{"formula": "IrCoGe4", "sg": "P4/mmm", "case": "(101) surface, 10.0 Å film", "xc": "r2SCAN+rVV10", "remark": "doubtful: the cells may differ in a second way, such as a distortion that only some of them made, so their differences needn't come from the stated change", "surface energy γ [J/m2]": 1.2}
{"formula": "YNi2In", "sg": "R-3m", "case": "(11-20) surface, 4.4 Å film", "xc": "r²SCAN", "surface energy γ [J/m2]": 1.2}
{"formula": "(100) ScPd5Ag2 surface", "sg": "I4/mmm", "case": "8.0 Å thick layer", "xc": "MACE-MPA-0 (machine-learned potential)", "surface energy γ [J/m2]": 1.3}
{"formula": "(001) LaRh4Ge2 surface", "sg": "P42/mnm", "case": "9.7 Å thick layer", "xc": "r2SCAN+SOC", "remark": "doubtful: it includes the strain energy of another functional's geometry", "surface energy γ [J/m2]": 1.9}
{"formula": "(100) vanadium(IV) oxide surface", "sg": "I4/m", "case": "15.0 Å thick layer", "xc": "GGA-PBEsol", "surface energy γ [J/m2]": 0.5}
{"formula": "(110) V4W3Mn surface", "sg": "P4/mmm", "case": "10.6 Å thick layer", "xc": "HSE", "remark": "doubtful: it includes the strain energy of another functional's geometry", "surface energy γ [J/m2]": 3.3}
{"formula": "NbW3Mo8", "sg": "Cmmm", "case": "(010) surface, 14.1 Å film", "xc": "BEEF-vdW", "remark": "doubtful: it includes the strain energy of another functional's geometry", "surface energy γ [J/m2]": 3.5}
{"formula": "(10-10) Zr6CuTe2 surface", "sg": "P-62m", "case": "13.1 Å thick layer", "xc": "PET-OMat-S (machine-learned potential)", "surface energy γ [J/m2]": 1.1}
{"formula": "(100) KAuCl2 surface", "sg": "C2/m", "case": "4.1 Å thick layer", "xc": "GGA-PBEsol", "surface energy γ [J/m2]": 0.1}
{"formula": "(100) SrRh2Zn2 surface", "sg": "I4/mmm", "case": "8.5 Å thick layer", "xc": "HSE", "remark": "doubtful: it includes the strain energy of another functional's geometry", "surface energy γ [J/m2]": 1.1}
{"formula": "K2Na2ThO4", "sg": "C2/m", "case": "(001) surface, 21.3 Å film", "xc": "rMS-RPBEl", "remark": "doubtful: it includes the strain energy of another functional's geometry", "surface energy γ [J/m2]": 0.2}
{"formula": "(010) BaAg5Zn2 surface", "sg": "Immm", "case": "11.4 Å thick layer", "xc": "HSE", "remark": "doubtful: it includes the strain energy of another functional's geometry", "surface energy γ [J/m2]": 0.7}